First-principles data

BPSG with an atomic ratio B:P:Si = 3:2:14 (modeled as Si28B6P4O75), reaction P-O + HBr → P-Br + H-O of one molecule with one P-O bond, at the saddle point for cleavage of one representative 1.56 Å bond between the attacked P, bound to 4 O, and the leaving O, bridging 1 P and 1 Si at 138° / r²SCAN+rVV10 (remark: the glass is a bond-switching model) / net Bader charge of the phosphorus atom under attack 3.37 e / net Bader charge on the departing O -1.45 e / net Bader charge on the reacting molecule's Br -0.48 e / net atomic charge of the transferred H from Bader analysis 0.65 e
Si32P4O74 supercell representing PSG with Si/P = 8, reaction P=O + HCl → P(Cl)-OH of one molecule with one P=O bond, at one 1.45 Å bond picked as typical, with the attacked P bonded to O at 1.45, O at 1.55, O at 1.55 and O at 1.59 Å, and the double bond's O to 1 P, with the molecule beside it, before it reacts / r²SCAN+rVV10 (remark: the glass is a bond-switching model) / net Bader charge of the phosphorus atom under attack 3.79 e / AIM charge on the O of the double bond -1.47 e / net Bader charge on the reacting molecule's Cl -0.50 e / net atomic charge of the transferred H from Bader analysis 0.46 e